Calculated properties

With HSE06 hybrid DFT, we obtain for the YbNi4P2(0 0 1) surface (P42/mnm) (slab thickness = 3.5 Å) (remark: doubtful: it includes the strain energy of another functional's geometry) a surface energy γ of 1.63 J/m^2. Calculations on the (10-10) surface of Y3CoAl3Sn2 (P-62m) (12.4 Å film) with r2SCAN meta-GGA yield a surface energy γ of 1.08 J/m^2. Calculations on the Ir5Rh4(0 0 1) surface (I4/mmm) (slab thickness = 5.7 Å) with r2SCAN+SOC (remark: doubtful: it includes the strain energy of another functional's geometry) yield a surface energy γ of 2.92 J/m^2. Calculations on the LaBiO2Se(1 1 0) surface (P21/m) (slab thickness = 10.3 Å) with LAK (remark: doubtful: it includes the strain energy of another functional's geometry) yield a surface energy γ of 0.59 J/m^2. Calculations on a (1 0 0) slab of Na3TaS4 (sodium tetrathiotantalate) (I-42m) (slab thickness = 12.3 Å) with HISS (remark: doubtful: it includes the strain energy of another functional's geometry) yield a surface energy γ of 0.37 J/m^2. Calculations on the IrNi(1 0 0) surface (I41/amd) (slab thickness = 5.4 Å) with vdW-DF-C09 (remark: doubtful: it includes the strain energy of another functional's geometry) yield a surface energy γ of 3.59 J/m^2. With r2SCAN meta-GGA, we obtain for the (001) surface of NbRhPt3 (Cmcm) (5.8 Å film) a surface energy γ of 2.54 J/m^2. Calculations on the (100) surface of InAl2P2Sb (I-4m2) (6.2 Å film) with DFT (PBEsol) yield a surface energy γ of 0.77 J/m^2. Calculations on the Ag3Cu2(1 1 0) surface (I4/mmm) (slab thickness = 4.0 Å) with MEAM (force field) yield a surface energy γ of 1.03 J/m^2. With GAM, we obtain for the Y3Sc2InN6(0 1 0) surface (Cmmm) (slab thickness = 14.2 Å) (remark: doubtful: it includes the strain energy of another functional's geometry) a surface energy γ of 0.83 J/m^2. Calculations on the Zr4PdAg(1 1 0) surface (P4/mmm) (slab thickness = 9.3 Å) with HSE06 hybrid DFT (remark: doubtful: it includes the strain energy of another functional's geometry) yield a surface energy γ of 1.84 J/m^2. Calculations on the MoPd12(0 0 1) surface (Im-3) (slab thickness = 11.0 Å) with DFT (PBEsol) yield a surface energy γ of 2.00 J/m^2. With DFT-LDA, we obtain for the InSnSe3(0 0 1) surface (P-1) (slab thickness = 21.6 Å) (remark: doubtful: it includes the strain energy of another functional's geometry) a surface energy γ of 0.49 J/m^2. With DFT (PBEsol), we obtain for the Lu4Hf3O12(1 0 0) surface (P-1) (slab thickness = 12.0 Å) a surface energy γ of 1.44 J/m^2. Calculations on the (100) surface of CoNi3Cu2 (Pmn21) (3.7 Å film) with HSE03 (remark: doubtful: it includes the strain energy of another functional's geometry) yield a surface energy γ of 1.63 J/m^2. With EAM (force field), we obtain for the TiCoAl(0 0 1) surface (Cmcm) (slab thickness = 6.0 Å) a surface energy γ of 1.38 J/m^2.